PBEsol predicts that the (11-20) surface plane of hexagonal Ca2La3Ge3 (space group P63/mcm) has a specific surface energy of 0.94 J/m2.
r2SCAN gives the (100) surface plane of tetragonal MgZr3C2N2 (space group P-4m2) a specific surface energy of 1.44 J/m2.
r2SCAN gives the (10-11) surface plane of rhombohedral PaMnRu2 (space group R-3m) a specific surface energy of 1.66 J/m2.
r2SCAN predicts that the (001) surface plane of tetragonal MgZrRh2 (space group P4/mmm) has a specific surface energy of 1.63 J/m2.
r2SCAN predicts that the (110) surface plane of tetragonal TiAg2Au (space group P4/nmm) has a specific surface energy of 1.26 J/m2.
r2SCAN gives the (0001) surface plane of trigonal Hf3CoIrCuInSb2 (space group P3m1) (nonmagnetic calculation) (remark: may be polar) a specific surface energy of 1.65 J/m2.
r²SCAN+U+rVV10 gives the (001) surface plane of tetragonal TaVO5 (space group P4/n) a specific surface energy of 0.70 J/m2.
r2SCAN gives the (0001) surface plane of hexagonal FeGa (space group P6/mmm) a specific surface energy of 1.79 J/m2.
r2SCAN predicts that the (110) surface of CeIr2 (space group Fd-3m) has a specific surface energy of 1.84 J/m2.
r2SCAN predicts that the (100) surface plane of orthorhombic ThP2O7 (space group P212121) has a specific surface energy of 0.76 J/m2.
r2SCAN predicts that the (101) surface of MnFeSi2 (space group P21) has a specific surface energy of 1.75 J/m2.
r2SCAN gives the (001) surface plane of tetragonal Sr4As2O (space group I4/mmm) a specific surface energy of 0.56 J/m2.